DFT results

When rhombohedral InSc₂O [R-3m, #166] is calculated with DFT-PBEsol, the lowest optical phonon at the zone centre (negative if imaginary) is 101.6 cm⁻¹, the resistivity from phonons at 300 K (in the basal plane) is 10.38 μΩ cm, the resistivity from phonons at 300 K (along c) is 56.87 μΩ cm, the electron-phonon coupling constant λ is 0.191 and the electrons' mean free path at 300 K is 15.24 nm.

We ran Stillinger-Weber (force field) on rhombohedral Zn₃Cd₂S₂Se₃ [R3m, #160] and found that its lowest optical phonon at the zone centre (negative if imaginary) is 46.78 cm⁻¹.

We ran rVV10 on trigonal SnHf₂Se₆ [P-3m1, #164] (+1.5% (0001) biaxial strain, out-of-plane dimension fixed) and found that its lowest optical phonon at the zone centre (negative if imaginary) is 16.22 cm⁻¹.

We ran PET-OMat-S (machine-learned potential) on tetragonal CoCd₄ [I4/m, #87] and found that its lowest optical phonon at the zone centre (negative if imaginary) is 47.59 cm⁻¹.

When tetragonal Mg₃BN₃ [P4/mmm, #123] (at p = 16 GPa) is calculated with DFT-PBEsol, the lowest optical phonon at the zone centre (negative if imaginary) is 141.2 cm⁻¹.

We ran DFT-PBEsol on monoclinic Zn₃Sr₂BaO₆ [C2, #5] (at p = 3 GPa) and found that its lowest optical phonon at the zone centre (negative if imaginary) is 56.26 cm⁻¹, its mean electronic relative permittivity is 4.100 and its long-wavelength refractive index (mean over directions) is 2.025.

When hexagonal AlSc₄C₂Sb [P-6m2, #187] is calculated with MACE-MPA-0 (machine-learned potential), the lowest optical phonon at the zone centre (negative if imaginary) is 64.20 cm⁻¹.

When tetragonal Nb₂HfN [P4/nmm, #129] is calculated with DFT-PBEsol, the lowest optical phonon at the zone centre (negative if imaginary) is 71.17 cm⁻¹.

When YHOSe [P21/m] (-1.5% biaxial strain in the (001) plane) is calculated with DFT-PBEsol, the lowest optical phonon at the zone centre (negative if imaginary) is 91.26 cm⁻¹.

We ran PET-OMat-S (machine-learned potential) on tetragonal InAuPt₂ [P4/mmm, #123] and found that its lowest optical phonon at the zone centre (negative if imaginary) is 76.63 cm⁻¹.

We ran DFT-PBEsol on tetragonal Al₂CaTe₄ [I422, #97] and found that its lowest optical phonon at the zone centre (negative if imaginary) is 48.77 cm⁻¹, its mean lattice thermal conductivity at 300 K is 1.351 W/(m K), its lattice thermal conductivity across the c axis at 300 K is 0.786 W/(m K), its lattice thermal conductivity along the c axis at 300 K is 2.482 W/(m K) and its mean lattice thermal conductivity at 300 K with a single isotope of each element is 1.363 W/(m K).

When Cd5S4Se [R3m] (at 8 GPa) is calculated with Stillinger-Weber (force field), the lowest optical phonon at the zone centre (negative if imaginary) is 51.75 cm⁻¹.

When Be3Zn2SeTe4 [R3m] is calculated with PET-OMAD-S (machine-learned potential), the lowest optical phonon at the zone centre (negative if imaginary) is 38.06 cm⁻¹.

When Tl2S [P-3m1] is calculated with DFT-HSE06, the lowest optical phonon at the zone centre (negative if imaginary) is 42.30 cm⁻¹.

We ran DFT-r2SCAN on orthorhombic V₂Mg₃O₈ [Cmce, #64] (-1% (001) biaxial strain) and found that its lowest optical phonon at the zone centre (negative if imaginary) is 143.3 cm⁻¹, its mean electronic relative permittivity is 3.575 and its long-wavelength refractive index (mean over directions) is 1.891.

We ran DFT-PBEsol on ZrCu6Al [P4/mmm] and found that its lowest optical phonon at the zone centre (negative if imaginary) is 83.17 cm⁻¹.

When Ag2ZnGeTe4 [I-42m] is calculated with PET-OMat-S (machine-learned potential), the lowest optical phonon at the zone centre (negative if imaginary) is 35.29 cm⁻¹.

When orthorhombic TiCdAg₂S₂Se₂ [Fmm2, #42] is calculated with DFT-r2SCAN, the lowest optical phonon at the zone centre (negative if imaginary) is 34.68 cm⁻¹.

We ran DFT-HSE06 on chalcopyrite MgSiAs₂ (+3% (001) biaxial strain, out-of-plane dimension fixed) and found that its lowest optical phonon at the zone centre (negative if imaginary) is 91.37 cm⁻¹.

We ran DFT-PBEsol on Ba3Ti2O7 [Fmm2] (-1.5% uniaxial strain along [010]) and found that its lowest optical phonon at the zone centre (negative if imaginary) is 77.84 cm⁻¹, its mean electronic relative permittivity is 5.432 and its long-wavelength refractive index (mean over directions) is 2.331.

When trigonal SnGa₂Ni₂ [P-3m1, #164] (-4.5% (0001) biaxial strain, out-of-plane dimension fixed) is calculated with HSE03, the lowest optical phonon at the zone centre (negative if imaginary) is 134.7 cm⁻¹.

We ran DFT-HSE06 on tetragonal Sn₂AlMgBa [I-4m2, #119] and found that its lowest optical phonon at the zone centre (negative if imaginary) is 41.73 cm⁻¹.

When Sr2Bi2O7 [Imma] is calculated with DFT-PBEsol, the lowest optical phonon at the zone centre (negative if imaginary) is 40.68 cm⁻¹.

When trigonal HfNa₂F₆ [P-31m, #162] is calculated with DFT-r2SCAN, the lowest optical phonon at the zone centre (negative if imaginary) is 85.48 cm⁻¹, the mean electronic relative permittivity is 2.005, the long-wavelength refractive index (mean over directions) is 1.416 and the birefringence (extraordinary less ordinary index) is 0.004.